First-principles data

Cs₄Mg₂Cd₂As₃P (space group Fmm2) was studied in DFT-PBEsol, where its enthalpy of formation equals -0.56 eV/atom.
AlZnSn (space group P63mc) was studied in DFT-PBEsol, where its enthalpy of formation equals 0.14 eV/atom.